Simulation summary

- Na4SnO3 (Cc), (100) plane strained biaxially by -1.6%: GGA-PBEsol electron effective mass 1.42 mₑ
- TiO2-II, (010) plane strained biaxially by -1.5%: mBJ (remark: doubtful) electron effective mass 1.61 mₑ [expt.: unstrained TiO2 (anatase, I41/amd): electron mass 1 m_e (approximate)]
- Cd5Pb3Te8 (Cm): GGA-PBE electron effective mass 0.28 mₑ
- GeBi2Sb2Te7 (P-3m1): rev-vdW-DF2 (remark: doubtful: the gap is so narrow that the bands may be inverted) electron effective mass 0.10 mₑ
- TiSiO4 (F-43m): PW91 electron effective mass 3.77 mₑ
- ordered BaZr0.5Hf0.5O3 (Fm-3m): r2SCAN meta-GGA electron effective mass 0.51 mₑ
- Li2TaNbO6 (R-3): PBE+U electron effective mass 0.61 mₑ
- ordered Sn0.5Si0.5O2 (P2_1): GGA-PBEsol electron effective mass 0.53 mₑ
- perovskite MgGeO3 (Pnma): DFT-LDA electron effective mass 0.39 mₑ
- ZrMoO5 (Pm): GGA-PBE (remark: doubtful) electron effective mass 0.81 mₑ
- ZrSe2, sheet: GGA-PBEsol electron effective mass 0.33 mₑ
- ordered PbZr0.5Ti0.5O3 (R3m), (0001) plane strained biaxially by +0.5%: DFT-LDA (remark: doubtful) electron effective mass 1.38 mₑ
- 3R-MoSSe (R3m), uniaxial [11-20] strain of +2%: DFT-LDA (remark: doubtful) electron effective mass 0.62 mₑ
- ordered CsPbCl1.5Br1.5 (P-4m2), (001) plane strained biaxially by +2%: GGA-PBEsol electron effective mass 0.24 mₑ
- AlNbO4 (P-4m2): GGA-PBEsol (remark: doubtful) electron effective mass 0.70 mₑ
- Na2VNbO6 (Fm-3m): rSCAN (remark: doubtful) electron effective mass 0.42 mₑ
- MgCd2Zn2S5 (R3m): GGA-PBE electron effective mass 0.16 mₑ
- Cd3HgS4 (P3m1), +2% uniaxial strain along [11-20]: r2SCAN meta-GGA electron effective mass 0.11 mₑ
- CdSnO3 (Cm), (100) plane strained biaxially by +2%: GGA-PBE (remark: doubtful: the gap is so narrow that the bands may be inverted) electron effective mass 0.09 mₑ
- Li8PbO6 (R-3): GGA-PBEsol electron effective mass 0.66 mₑ
- PbCd5S3Se3 (Cm): GGA-PBEsol electron effective mass 0.19 mₑ
- MgSiSe3 (Cm), at 1.5 GPa: rVV10 (remark: doubtful) electron effective mass 0.91 mₑ
- Pb2SnTiO6 (P4/mmm): DFT-LDA electron effective mass 0.68 mₑ
- InGaAlP3 (P3m1): GGA-PBE electron effective mass 0.13 mₑ
- ordered Si0.5Ge0.5 (R-3m), uniaxial [0001] strain of +1.5%: r2SCAN meta-GGA electron effective mass 0.21 mₑ
- V2O5 (P-1), (100) plane strained biaxially by +3%: PBE+D3(BJ) (remark: doubtful) electron effective mass 2.78 mₑ
- Hf2ZrGeO8 (C222): GGA-PBEsol electron effective mass 1.24 mₑ
- Ba3HfTi2O9 (Cmm2): GGA-PBEsol electron effective mass 0.63 mₑ
- SnSi6C7 (R3m): GGA-PBE electron effective mass 0.43 mₑ
- KPb2PCl2 (P-6m2): PW91 electron effective mass 0.57 mₑ
- BaCaH4 (Pmn21): PBEsol+D3(BJ) electron effective mass 1.14 mₑ
- PbSiN2 (P3m1), +1% (0001) biaxial strain, out-of-plane dimension fixed: r2SCAN+rVV10 (remark: doubtful) electron effective mass 0.60 mₑ